Calculated properties

[HSE] o-HfO2 in Pca21, No. 29, complex of an Al substitutional on Hf and a N substitutional on O, minimum-energy configuration at every charge state (remark: the supercell may bias an open shell's anisotropy; not checked against measurements): slope of the formation energy with tensile biaxial strain in the (001) plane (charge -1, Fermi level at the valence band top) = 34 meV/%, slope of the formation energy with tensile strain under uniaxial stress along [100] (charge -1, Fermi level at the valence band top) = -1 meV/%
[HSE] GaInO4Zn in P2/m, No. 10, W substitutional on Ga, cation-ordered structure, lowest-energy configuration for each charge state (remark: the supercell may bias an open shell's anisotropy; not checked against measurements): slope of the formation energy with tensile biaxial strain in the (001) plane (charge +2, Fermi level at the valence band top) = 74 meV/%, slope of the formation energy with tensile strain under uniaxial stress along [100] (charge +2, Fermi level at the valence band top) = 16 meV/%